DFT results

At the r2SCAN level, the neutral point defect $\mathrm{H_{i}}$ in Sn$_4$GaMg$_3$ in Pmmm (32-atom cell, chemical potentials of the pure elements) shows a formation energy of 0.6 eV.

At the HSE06 level, the neutral point defect $\mathrm{V_{Bi}}$ (site 3 of 4) in Bi$_9$La$_2$Sr in P4/mmm (24-atom cell, chemical potentials of the pure elements) (remark: doubtful: it includes the strain energy of another functional's geometry) shows a formation energy of 0.7 eV.

At the HSE06 level, the neutral point defect $\mathrm{Ti_{Ta}}$ in NbTaTi$_2$C$_3$ in R3m (28-atom cell, chemical potentials of the pure elements) (remark: doubtful: it includes the strain energy of another functional's geometry) shows a formation energy of -0.4 eV.

According to MACE-MPA-0 (machine-learned potential), the neutral point defect $\mathrm{Ta_{i}}$ in Ta$_2$Hf$_2$SSe$_7$ in P3m1 (36-atom cell, chemical potentials of the pure elements) (remark: doubtful: it includes the strain energy of another functional's geometry) has a formation energy of 0.6 eV.

At the r2SCAN level, the neutral point defect $\mathrm{P_{Al}}$ in AlCa$_3$Na$_3$P$_4$ in P6$_3$mc (44-atom cell, chemical potentials of the pure elements) shows a formation energy of 2.8 eV.

According to HSE06, the neutral point defect $\mathrm{Bi_{i}}$ in BiCoLa$_2$Ca in P4/mmm (30-atom cell, chemical potentials of the pure elements) (remark: doubtful: it includes the strain energy of another functional's geometry) has a formation energy of 1.5 eV.

At the SOGGA level, a neutral Pd vacancy (site 2 of 5) in Y3TaPd12 in P4/mmm (32-atom cell, from the pure elements) (remark: doubtful: it includes the strain energy of another functional's geometry) shows a formation energy of 2.6 eV.

According to r2SCAN+rVV10, a neutral Co-on-Hf antisite (next to 4 Co and 4 Fe) in Hf3FeCo2 in P-3m1 (36-atom cell, from the pure elements) (remark: doubtful: it includes the strain energy of another functional's geometry) has a formation energy of 1.7 eV.

At the PET-MAD-S 1.6 (machine-learned potential) level, a neutral Ta vacancy in TaV2 in P63/mmc (36-atom cell, Ta-rich) shows a formation energy of 5.6 eV.

At the HSE06 level, the neutral point defect $\mathrm{Ge_{Si}}$ in SnSiGe$_2$ in Pmc2$_1$ (32-atom cell, chemical potentials of the pure elements) shows a formation energy of -0.1 eV.

At the LDA level, the neutral point defect $\mathrm{Ag_{i}}$ in γ-brass In$_4$Ag$_9$ (52-atom simulation cell, Ag-rich chemical potentials) (remark: doubtful: it includes the strain energy of another functional's geometry) shows a formation energy of 0.6 eV.

At the r2SCAN level, the neutral point defect $\mathrm{Cu_{i}}$ in FeTeO$_3$F in P2$_1$/c (48-atom cell, chemical potentials of the pure elements) (remark: not the ground state; doubtful) shows a formation energy of 1.2 eV.

According to SevenNet-0 (machine-learned potential), the neutral point defect $\mathrm{Si_{Au}}$ in Au$_2$BaSiSe$_4$ in I222 (32-atom cell, chemical potentials of the pure elements) has a formation energy of 0.9 eV.

According to PBEsol, the neutral point defect $\mathrm{V_{Y}}$ (4-fold site) in Y$_4$CaSrS$_8$ in R3m (28-atom cell, chemical potentials of the pure elements) (remark: doubtful: the cells may differ in a second way, such as a distortion that only some of them made, so their differences needn't come from the stated change) has a formation energy of 7.2 eV.

At the r2SCAN+D3(BJ)+SOC level, the neutral point defect $\mathrm{V_{Ca}}$ in PtIrCaSi$_2$ in P4/nmm (30-atom cell, chemical potentials of the pure elements) (remark: doubtful: it includes the strain energy of another functional's geometry) shows a formation energy of 4.1 eV.

At the r2SCAN level, the neutral point defect $\mathrm{In_{Au}}$ (next to 4 Ag and 4 In) in In$_4$Ag$_2$Au$_3$ in P3m1 (36-atom cell, chemical potentials of the pure elements) shows a formation energy of 0.4 eV.

According to r2SCAN, the neutral point defect $\mathrm{Ni_{i}}$ in Ni (27-atom cell, chemical potentials of the pure elements) (remark: doubtful: two programs disagree under PBEsol) has a formation energy of 5.9 eV.

According to r2SCAN+rVV10, the neutral point defect $\mathrm{V_{F}}$ (site 1 of 2) in LiH$_2$AsOF$_6$ in Imma (44-atom cell, chemical potentials of the pure elements) has a formation energy of 4.3 eV.

According to r2SCAN+rVV10, the neutral point defect $\mathrm{V_{Au}}$ in AuLi$_2$Ge in F-43m (32-atom cell, chemical potentials of the pure elements) (remark: doubtful: it includes the strain energy of another functional's geometry) has a formation energy of 1.9 eV.

According to mBEEF, a neutral Ni vacancy in Fe3PtPd2Ni2 in Cm (32-atom cell, from the pure elements) (remark: doubtful: it includes the strain energy of another functional's geometry) has a formation energy of 1.6 eV.

At the LDA level, a neutral Ta-on-Zn antisite in Ti2TaZn6 in P6/mmm (27-atom cell, from the pure elements) (remark: doubtful: it includes the strain energy of another functional's geometry) shows a formation energy of 1.2 eV.

At the PBEsol level, the neutral point defect $\mathrm{V_{La}}$ (next to 10 Ge, 4 Pd and 1 Rh) in PdRhLa$_2$Ge$_4$ in Pm (32-atom cell, chemical potentials of the pure elements) shows a formation energy of 4.7 eV.

According to HSE06, the neutral point defect $\mathrm{V_{Zr}}$ (3-fold site) in CuZr$_4$C$_2$N in R-3m (32-atom cell, chemical potentials of the pure elements) (remark: doubtful: it includes the strain energy of another functional's geometry) has a formation energy of 4.5 eV.

According to r2SCAN+SOC, the neutral point defect $\mathrm{V_{Y}}$ in Al$_3$GaZn$_4$Y$_2$ in P-4m2 (30-atom cell, chemical potentials of the pure elements) (remark: doubtful: it includes the strain energy of another functional's geometry) has a formation energy of 3.9 eV.

According to HSE06, the neutral point defect $\mathrm{Sc_{i}}$ in Ga$_9$TiSc$_2$ in P4/mmm (24-atom cell, chemical potentials of the pure elements) (remark: doubtful: it includes the strain energy of another functional's geometry) has a formation energy of 3.2 eV.

According to PBEsol, the neutral point defect $\mathrm{Al_{Ga}}$ (site 4 of 5) in AlGa$_5$P$_2$As$_4$ in Pmm2 (24-atom cell, chemical potentials of the pure elements) has a formation energy of -0.3 eV.

According to r2SCAN, the neutral point defect $\mathrm{V_{Rh}}$ in RhFe$_7$ in R-3m (32-atom simulation cell, Fe-rich chemical potentials) has a formation energy of 2.0 eV.

According to r2SCAN-L, the neutral point defect $\mathrm{La_{i}}$ in Ru$_2$LaGeP in I4mm (25-atom cell, chemical potentials of the pure elements) (remark: doubtful: it includes the strain energy of another functional's geometry) has a formation energy of 6.5 eV.

At the HSE06+D3(BJ) level, the neutral point defect $\mathrm{Te_{Zr}}$ in NbZr$_2$HfTe$_8$ in P-1 (24-atom cell, chemical potentials of the pure elements) (remark: doubtful: it includes the strain energy of another functional's geometry) shows a formation energy of 4.0 eV.

At the PET-MAD-S 1.6 (machine-learned potential) level, the neutral point defect $\mathrm{V_{Mg}}$ in Zn$_2$MgSr$_5$ in Fmmm (32-atom cell, chemical potentials of the pure elements) shows a formation energy of 0.5 eV.

According to LDA, a neutral Li interstitial in TiSi3TaC5 in P3m1 (40-atom cell, from the pure elements) (remark: doubtful: it includes the strain energy of another functional's geometry) has a formation energy of 0.2 eV.

According to r2SCAN, a neutral In vacancy (site 1 of 2) in CsTlIn2I4 in P2/m (32-atom cell, from the pure elements) has a formation energy of 1.0 eV.